| crystal | symmetry | system | experiment | method | remark | electron affinity [eV] |
|---|---|---|---|---|---|---|
| zinc-blende cadmium telluride (110) surface | F-43m, No. 216 | 9.4 Å slab | CdTe (cubic, F-43m): electron affinity 4.28 eV | LDA | - | 3.89 |
| AlIn2AsSb2 (11-20) surface | P3m1, No. 156 | 6.7 Å slab | - | PBEsol | - | 4.46 |
| cadmium(II) chloride (CdCl2) | P-4m2, No. 115 | two-dimensional (2D) nanosheet, number of layers: 3 | - | r2SCAN+D3(BJ) | - | 4.41 |
| GeTe | - | sheet | - | PBE | - | 3.39 |
| chalcopyrite CdSnAs2 | I-42d | (110) surface, 6.5 Å film | CdSnAs2 (I-42d): electron affinity 4.9 eV | PBEsol+D3(BJ) | - | 4.66 |
| Na6SiTe (11-20) surface | P-6m2, No. 187 | 5.3 Å slab | - | PBE | - | 1.67 |
| Zn2SSe (11-20) surface | P3m1, No. 156 | 5.9 Å slab | - | PBE | - | 3.62 |
| Ga5NP3As (100) surface | Imm2, No. 44 | 7.5 Å slab | - | r2SCAN+D4 | - | 4.35 |
| CSi3 | P3m1 | (11-20) surface, 6.7 Å film | - | r2SCAN | - | 4.49 |
| AlGa3S6 (010) surface | Cm, No. 8 | 5.5 Å slab | - | PBE | doubtful: the cells may differ in a second way, such as a distortion that only some of them made, so their differences needn't come from the stated change | 4.52 |
| monoclinic yttria (100) surface | C2/m, No. 12 | 11.3 Å slab | Y2O3 (Ia-3): electron affinity 1.84 eV | PBE | - | 1.22 |
| diamond cubic silicon (001) surface | - | slab thickness 5.4 Å, H-passivated | - | PBEsol | - | 3.45 |